Simulation summary

When BN (F-43m) is calculated with DFT-PBE, the static dielectric constant is 7.0. In experiments on it, the static permittivity is 7.1 (cubic, 300 K, IR reflectivity).
When FeCoNi2 (Pmm2) (+2.4% biaxial strain in the (010) plane) is calculated with DFT-PBEsol, the longest distance from Co to its first shell of neighbours is 2.528 Å and the strain normal to the (010) plane is -2.728 %.
We ran SCAN on BaCu2As2 (I4/mmm, tetragonal) (at 20 GPa) and found that its density of states within about 0.2 eV of the Fermi level is 0.216 states/eV per atom.
When magnesium sulfide (F-43m, cubic) is calculated with DFT-PBEsol, the formation energy is -1.41 eV per atom. In experiments on MgS (Fm-3m), the formation enthalpy is -347 kJ/mol, or -1.8 eV/atom (298 K).
When zinc metasilicate (Imm2, orthorhombic) is calculated with MACE-MPA-0 (machine-learned potential), the lowest optical phonon at the zone centre (negative if imaginary) is 100.9 cm⁻¹.
When Pd2Ge (P6_3/mmc, hexagonal) (at 4.5 GPa) is calculated with SevenNet-0 (machine-learned potential), the volume is 14.9 Å³ per atom.
When Cu10Hg2Sb4S13 (I-42m, tetragonal) (+1% biaxial strain in the (001) plane) is calculated with SevenNet-l3i5+D3(BJ) (machine-learned potential), the energy relative to the unstrained cell is 0.702 meV/atom and the mean in-plane stress, positive in tension is 0.581 GPa.
When manganese selenide (I-4m2, tetragonal) (-1.2% biaxial strain in the (110) plane) is calculated with DFT-PBE, the lattice constant a is 4.151 Å, the lattice constant c is 5.645 Å, the density is 4.573 g/cm³, the mean distance to the nearest neighbour is 2.510 Å, the shortest distance from Se to its first shell of neighbours is 2.510 Å and the longest distance from Se to its first shell of neighbours is 2.510 Å. In the lab, unstrained MnSe (cubic, Fm-3m) shows a density of 5.59 g/cm³ (288 K).